Simulation summary

Calculations on SiH4 adsorbed on a free monolayer of WS2 (coverage 0.72 per nm², intact) with r2SCAN+rVV10 yield a shortest nonbonded distance from adsorbate Si to surface S of 3.46 Å and a largest change in Si-H bond length on adsorption of 0.002 Å.